With DFT (r2SCAN), we obtain for one impact of a neutral 25 eV Ar atom on bare (110) face of Mo (incident along the normal, aimed at a point 0.1 Å from the highest Mo atom, on a line that passes 0.10 Å from Mo at the top and 1.47 Å from Mo 2.1 Å below the top, slab at 0 K, at the moment of the greatest force on the projectile) (remark: not checked against measurements; one trajectory, not a mean) a potential energy (relative to the slab at rest and the projectile far away) of 18.76 eV. Calculations on one impact of a neutral 5 eV F atom on (2×1)-reconstructed silicon (100) surface with one fluorine atom bonded to each dimer atom (incident along the normal, on a line that passes 1.31 Å from Si 2.5 Å below the top and 0.63 Å from Si 3.9 Å below the top, slab at 0 K, at the moment of the greatest force on the projectile) with RPBE on r²SCAN geometries (remark: not checked against measurements; one trajectory, not a mean) yield a potential energy (relative to the slab at rest and the projectile far away) of 0.17 eV.